Crystal, Case, Method, Remark, Grafting energy per molecule from the vapour onto the ungrafted surface (favourable when negative) [eV]
adsorbate-free Rh(111) surface, "ordered monolayer of the carboxylic acid C7HF5O2 (R-COOH → RCOO* + ½ H2, R = pentafluorophenyl), surface density 2.68 molecules per nm², 1 in each cell", optB88-vdW on rev-vdW-DF2 geometries, not checked against measurements, -1.41